First-principles data

crystal & case & functional & remark & ¹⁷O isotropic hfcc [MHz] & smallest-magnitude principal value of the ¹⁷O hyperfine tensor [MHz] & intermediate-magnitude principal value of the ¹⁷O hyperfine tensor [MHz] & ¹⁷O hyperfine principal value (largest in magnitude) [MHz] \\
\hline
amorphous InGaZnO4 & O atom (neighbours Ga at 1.79 Å (which has 3 O), Zn at 1.93 Å (5 O), Zn at 2.06 Å (6 O); 2.81 Å from the defect) at an O vacancy (charge +1; the missing O was bonded to 1 In, 1 Ga and 2 Zn; nearest metals Ga at 1.9 Å, Zn at 2.2 Å, Zn at 2.3 Å, In at 2.4 Å and Zn at 3.3 Å) & r2SCAN & not checked against measurements; a learned potential made the glass; it may ionize in a larger cell; this form is never the stable one in HSE06 & -40.1 & -30.8 & -31.0 & -58.3 \\